Calculated properties

Q: What does DFT-r2SCAN give for Zr replacing Ga (ZrGa) in Ga<sub>3</sub>AlP<sub>4</sub> (P-43m) (alloy with an ordered atomic arrangement)?
A: The distance from the Zr atom to its nearest neighbour, P (charge +1) is 2.53 Å, the displacement of the Zr atom from the lattice site (charge +1) is 0.03 Å, the distance from the Zr atom to its nearest neighbour, P (charge 0) is 2.54 Å, the displacement of the Zr atom from the lattice site (charge 0) is 0.02 Å, the distance from the Zr atom to its nearest neighbour, P (charge -1) is 2.54 Å and the displacement of the Zr atom from the lattice site (charge -1) is 0.02 Å.